Crystal, Symmetry, Case, Method, Remark, Nuclear quadrupole coupling constant (NQCC) of gallium-69 [MHz], Voronoi atomic spin population ρ [electrons]
wurtzite GaN, P63mc, "Mn on Ga's site next to a vacancy of Ga, charge 0, spin 5/2, about Cs symmetry, nucleus: Ga with 4 N at 1.93 to 1.95 Å, 4.51 Å from the atom with the most spin, mean of 2 alike", PBEsol on HSE06 geometries, may be spin-contaminated; not a gapped ground state in this method, 10.2, -0.001